First-principles data

Compound & Case & Method & Result \\
\hline
transition state 2 of the aqueous-phase Ge(OH)-OGeOH + H$_3$PO$_4$ reaction (Ge–O scission, cluster model of GeO) & 3 further explicit waters, etchant at 1 mol/L, associative path; at this point: H transfer & ωB97M-V/SMD//B3LYP-D4 & Ge-O Wiberg bond order (bond to the leaving group) 0.62; intrinsic atomic orbital charge on the central Ge 0.88 e; intrinsic atomic orbital charge on the leaving O -0.84 e \\
second intermediate in the aqueous cleavage of the Ge-O bond of Ge(OH)F2-OSiH3 (a cluster model of SiGe's oxide) by HF2⁻ & 3 further explicit waters, etchant at 1 mol/L, associative path; at this point: adduct & ωB97M-V/SMD//B3LYP-D4 & Ge-O Wiberg bond order (bond to the leaving group) 0.53; intrinsic atomic orbital charge on the central Ge 1.81 e; intrinsic atomic orbital charge on the leaving O -0.96 e \\
intermediate in the aqueous cleavage of the Ge-O bond of Ge(OH)3-OSiH3 (a cluster model of SiGe's oxide) by water & 1 further explicit water, in pure water, associative path; at this point: adduct & ωB97M-V/SMD//B3LYP-D4 & Ge-O Wiberg bond order (bond to the leaving group) 0.64; intrinsic atomic orbital charge on the central Ge 1.74 e; intrinsic atomic orbital charge on the leaving O -1.00 e \\
transition state 2 of the aqueous-phase Ge(OH)-OGeOH + HF reaction (Ge–O scission, cluster model of GeO) & 3 further explicit waters, etchant at 1 mol/L, associative path; at this point: 2 H transfers & ωB97M-V/SMD//B3LYP-D4 & Ge-O Wiberg bond order (bond to the leaving group) 0.68; intrinsic atomic orbital charge on the central Ge 0.85 e; intrinsic atomic orbital charge on the leaving O -0.89 e \\
the first transition state in the aqueous cleavage of the Ge-O bond of GeF3-OSi(OH)3 (a cluster model of a silicate of Ge) by acid hydrolysis with H3O⁺ & 3 further explicit waters, etchant at 1 mol/L, associative path; at this point: Ge-O forms and H transfer & ωB97M-V/SMD//B3LYP-D4 & Ge-O Wiberg bond order (bond to the leaving group) 0.80; intrinsic atomic orbital charge on the central Ge 1.97 e; intrinsic atomic orbital charge on the leaving O -0.96 e; Ge-O Wiberg bond order (forming bond) 0.18 \\
transition state in the aqueous cleavage of the Ge-O bond of Ge(SiH3)3-OH (a cluster model of SiGe) by H2O2 (keeping its O-O bond) & 3 further explicit waters, etchant at 1 mol/L, direct path with no adduct; at this point: Ge-O forms, Ge-O breaks and 4 H transfers & ωB97M-V/SMD//B3LYP-D4 & Ge-O Wiberg bond order (bond to the leaving group) 0.49; intrinsic atomic orbital charge on the central Ge 0.32 e; intrinsic atomic orbital charge on the leaving O -0.90 e; Ge-O Wiberg bond order (forming bond) 0.30 \\
the first transition state in the aqueous cleavage of the Ge-O bond of Ge(OH)3-OGe(OH)3 (a cluster model of GeO2) by HF & 6 further explicit waters, etchant at 1 mol/L, associative path; at this point: Ge-F forms & ωB97M-V/SMD//B3LYP-D4 & Ge-O Wiberg bond order (bond to the leaving group) 0.74; intrinsic atomic orbital charge on the central Ge 1.76 e; intrinsic atomic orbital charge on the leaving O -0.94 e; Ge-F Wiberg bond order (forming bond) 0.12 \\
the third intermediate in the aqueous cleavage of the Ge-O bond of GeF3-OSi(OH)3 (a cluster model of a silicate of Ge) by HF & 3 further explicit waters, etchant at 1 mol/L, associative path; at this point: adduct & ωB97M-V/SMD//B3LYP-D4 & Ge-O Wiberg bond order (bond to the leaving group) 0.43; intrinsic atomic orbital charge on the central Ge 1.87 e; intrinsic atomic orbital charge on the leaving O -0.86 e \\
second intermediate in the aqueous cleavage of the Ge-O bond of Ge(GeH3)2(OH)-OGeH3 (a cluster model of germanium's native oxide) by H2O2 (keeping its O-O bond) & 3 further explicit waters, etchant at 1 mol/L, associative path; at this point: adduct & ωB97M-V/SMD//B3LYP-D4 & Ge-O Wiberg bond order (bond to the leaving group) 0.52; intrinsic atomic orbital charge on the central Ge 0.89 e; intrinsic atomic orbital charge on the leaving O -0.95 e \\
the first transition state in the aqueous cleavage of the Ge-O bond of GeH2(GeH3)-OH (a cluster model of germanium) by OH⁻ & 3 further explicit waters, etchant at 1 mol/L, associative path; at this point: Ge-O forms and H transfer & ωB97M-V/SMD//B3LYP-D4 & Ge-O Wiberg bond order (bond to the leaving group) 0.58; intrinsic atomic orbital charge on the central Ge 0.67 e; intrinsic atomic orbital charge on the leaving O -0.90 e; Ge-O Wiberg bond order (forming bond) 0.21 \\
the first transition state in the aqueous cleavage of the Ge-O bond of Ge(OH)3-OGe(OH)3 (a cluster model of GeO2) by acid hydrolysis with H3O⁺ & 6 further explicit waters, etchant at 1 mol/L, associative path; at this point: Ge-O forms & ωB97M-V/SMD//B3LYP-D4 & Ge-O Wiberg bond order (bond to the leaving group) 0.74; intrinsic atomic orbital charge on the central Ge 1.76 e; intrinsic atomic orbital charge on the leaving O -0.93 e; Ge-O Wiberg bond order (forming bond) 0.15 \\
second intermediate in the aqueous cleavage of the Ge-O bond of Ge(OH)3-OSiH3 (a cluster model of SiGe's oxide) by acid hydrolysis with H3O⁺ & 4 further explicit waters, etchant at 1 mol/L, associative path; at this point: adduct & ωB97M-V/SMD//B3LYP-D4 & Ge-O Wiberg bond order (bond to the leaving group) 0.44; intrinsic atomic orbital charge on the central Ge 1.76 e; intrinsic atomic orbital charge on the leaving O -0.84 e \\